First-principles data

[HSE06] scandium platinum antimonide ScPt5Sb (P4/mmm), +3.6% strain along [100], no Poisson relaxation: calculated band gap = 0.00 eV
[PET-OMat-S (machine-learned potential)] CuRuTi2 (P4/mmm): lowest optical phonon at the zone centre (negative if imaginary) = 56.63 cm⁻¹
[r²SCAN] In3GaS4Te2 (Cm), at 1.5 GPa (remark: doubtful: the average over energy may be far from the value at the Fermi level itself, and can even change the other way): density of states within about 0.2 eV of the Fermi level = 0.054 states/eV per atom
[HSE06] yttrium scandium gallium nitride YScGa2N4 (I-4m2): calculated band gap = 2.63 eV
[PET-OMat-S (machine-learned potential)] V2Sb (I4/mmm): volume = 15.9 Å³ per atom
[HSE06] EuF3 (P63/m): net magnetic moment = 1.50 μB per atom
[PET-OMat-S (machine-learned potential)] Ir2Co2PtAl5 (C2/m): shear modulus (Hill average) = 71.42 GPa, Young's modulus (Hill average) = 190.6 GPa, Poisson's ratio (Hill average) = 0.335, longitudinal speed of sound in a polycrystal = 5.238 km/s, transverse speed of sound in a polycrystal = 2.612 km/s, elastic Debye temperature = 369.2 K
[HSE06] magnesium zinc vanadium oxide Mg3ZnV2O8 (R-3m), uniaxially strained by +1.2% along [0001]: net magnetic moment = 0.14 μB per atom
[r²SCAN] BaEuCu2Se2F2 (P4mm), +2% biaxial strain in the (001) plane: net magnetic moment = 0.87 μB per atom
[optPBE-vdW] Zr4Ir2Co intermetallic (R-3m), pressure: 4 GPa: density of states within about 0.2 eV of the Fermi level = 0.727 states/eV per atom, spin polarisation near the Fermi level = 21.59 %, largest spin moment on one atom = 0.932 μB
[WC] rubidium iron fluoride RbFeF6 (R-3m), 120° spiral spin structure: largest spin moment on one atom = 2.347 μB, energy relative to the parallel start = -1.704 meV per Fe atom
[r²SCAN] hafnium titanium platinum antimonide HfTi2Pt4Sb4 (Aem2) (remark: doubtful): hole mass (harmonic mean over directions) = 0.488 m_e